Crystal & Symmetry & System & Functional & Result & experiment \\
\hline
LiInO2 & I41/amd, tetragonal & - & PBEsol & lowest zone-centre optic mode frequency (negative when imaginary) 125.8 cm^-1 & - \\
BaZnF4 & Cmc21, orthorhombic & +1% strain applied along the [100] axis & PBEsol & lowest zone-centre optic mode frequency (negative when imaginary) 49.74 cm^-1; mean electronic dielectric constant ε∞ 2.571; static refractive index n(0) averaged over directions 1.603 & unstrained BaZnF4 (Cmc21): refractive index 1.498 (single crystal, least principal value, along b axis (A21am setting)) \\
ordered Ge0.25Si0.75 & Pmn21, orthorhombic & under biaxial strain of -1.5% in the (010) plane & Tersoff (force field) & lowest zone-centre optic mode frequency (negative when imaginary) 134.5 cm^-1 & - \\
cassiterite (SnO2) & - & - & rigid-ion Morse (force field) & lowest zone-centre optic mode frequency (negative when imaginary) 171.4 cm^-1 & - \\
t-ZrO2 & - & - & r2SCAN & lowest zone-centre optic mode frequency (negative when imaginary) 105.1 cm^-1 & - \\
CaZn3O4 & R3m, rhombohedral & - & rigid-ion Morse (force field) & lowest zone-centre optic mode frequency (negative when imaginary) 27.56 cm^-1 & - \\
Au2Pb & Fd-3m & +1.6% biaxial strain in the (001) plane & EAM (force field) & lowest zone-centre optic mode frequency (negative when imaginary) 41.43 cm^-1 & - \\
Sr2ScNbO6 & P4/mmm, tetragonal & - & MACE-MPA-0 (machine-learned potential) & lowest zone-centre optic mode frequency (negative when imaginary) -143.9 cm^-1 & - \\
CaSc2TiO6 & Imm2, orthorhombic & - & PBEsol & lowest zone-centre optic mode frequency (negative when imaginary) 83.38 cm^-1; mean electronic dielectric constant ε∞ 4.729; static refractive index n(0) averaged over directions 2.175 & - \\
BeZnSeTe & P3m1, trigonal & under biaxial strain of +1.5% in the (0001) plane & PBE & lowest zone-centre optic mode frequency (negative when imaginary) 58.63 cm^-1 & - \\
antiperovskite Ca3SnO & Pm-3m & - & PBE & lowest zone-centre optic mode frequency (negative when imaginary) 109.1 cm^-1 & - \\
Ca2TlTaO6 & P4/mmm, tetragonal & - & PBE & lowest zone-centre optic mode frequency (negative when imaginary) -218.9 cm^-1 & - \\
CuAl3 & C2/m, monoclinic & -1.2% strain applied along the [100] axis & EAM (force field) & lowest zone-centre optic mode frequency (negative when imaginary) 158.6 cm^-1 & - \\
Li2TaNbO6 & Pmm2, orthorhombic & - & MACE-MPA-0 (machine-learned potential) & lowest zone-centre optic mode frequency (negative when imaginary) 73.57 cm^-1 & - \\
LiCaAgAl & F-43m, cubic & - & PBEsol & lowest zone-centre optic mode frequency (negative when imaginary) 111.8 cm^-1 & - \\
IrNi3Si8 & Cmmm, orthorhombic & - & MACE-MPA-0 (machine-learned potential) & lowest zone-centre optic mode frequency (negative when imaginary) 56.29 cm^-1 & - \\